{"compound": "Al3Ga3N5P", "space_group": "Pm, No. 6", "system": "neutral V_N defect (site 5 of 5), 24-atom simulation cell, with respect to the elemental phases", "method": "optB86b-vdW", "remark": "doubtful: it includes the strain energy of another functional's geometry", "formation enthalpy [eV]": 4.04}
{"compound": "VIr6Rh", "space_group": "P4/mmm", "system": "neutral H interstitial, 32-atom cell, from the pure elements", "method": "DFT (r2SCAN)", "formation enthalpy [eV]": 0.65}
{"compound": "Co2La3Sn7", "space_group": "P2/m, No. 10", "system": "neutral V_Sn defect (site 1 of 4), 24-atom simulation cell, with respect to the elemental phases", "method": "hybrid DFT (HSE06)", "remark": "doubtful: it includes the strain energy of another functional's geometry", "formation enthalpy [eV]": 1.22}
{"compound": "Ba3Sc2WO9", "space_group": "P-3m1", "system": "neutral O vacancy (next to 2 Sc), 30-atom cell, from the pure elements", "method": "DFT (r2SCAN)", "formation enthalpy [eV]": 6.33}
{"compound": "IrPt", "space_group": "P4/nmm, No. 129", "system": "neutral V_Ir defect, 32-atom supercell, Pt-rich conditions", "method": "hybrid DFT (HSE06)", "remark": "doubtful: it includes the strain energy of another functional's geometry", "formation enthalpy [eV]": 1.20}
{"compound": "AgBa2IO6", "space_group": "R-3, No. 148", "system": "neutral V_Ag defect, 40-atom simulation cell, with respect to the elemental phases", "method": "r2SCAN+D3(BJ)-ATM", "formation enthalpy [eV]": 0.72}
{"compound": "O9Pb3TiZr2", "space_group": "P3m1, No. 156", "system": "neutral V_Zr defect (site 2 of 2), 30-atom simulation cell, with respect to the elemental phases", "method": "SOGGA", "remark": "doubtful: it includes the strain energy of another functional's geometry", "formation enthalpy [eV]": 15.08}
{"compound": "Sc2HfRu3", "space_group": "P-3m1", "system": "neutral Ru vacancy (next to 4 Hf and 4 Sc), 36-atom cell, from the pure elements", "method": "hybrid DFT (HSE06)", "remark": "doubtful: it includes the strain energy of another functional's geometry", "formation enthalpy [eV]": 2.66}